DFT results

| formula | symmetry | system | theory | remark | result | observed |
|---|---|---|---|---|---|---|
| body-centered tetragonal C (101) | - | hydrogen-terminated film, 4.3 Å thick | LDA | - | electron affinity 1.15 eV | - |
| HfZrH4 | C2/m | neutral N interstitial, 24-atom cell, from the pure elements | RPBE | doubtful: it includes the strain energy of another functional's geometry | formation energy 0.25 eV | - |
| Y2O3 | Pbcn | (010) surface, 8.7 Å film | LDA | - | calculated smallest direct gap 2.693 eV | bulk Y2O3 (cubic, Ia-3): band gap = 5.6 eV |
| In2AlPAs2 (010) | Cm | film 8.4 angstroms in thickness | RPBE+D3 | - | calculated smallest direct gap 1.331 eV | - |
| 211 MAX phase Ti2AlC | - | - | GGA-PBE | - | density of states within about 0.4 eV of the Fermi level 0.404 states/eV per atom | - |
| In2AlP3 | P3m1 | - | LDA | - | calculated widest gap near the Fermi level 0.844 eV; calculated gap between filled and empty levels 0.844 eV | - |
| LaIrGe3 (100) | I4mm | film 4.5 angstroms in thickness | GGA-PBE | - | surface energy 0.98 J/m² | - |
| SnGeBi4Se8 | - | Pb substituting for Bi (site 3 of 4) in a sheet, 12.5% Pb | LDA | doubtful | net spin moment of the cell 0.007 μB; largest spin moment on one atom 0.001 μB | - |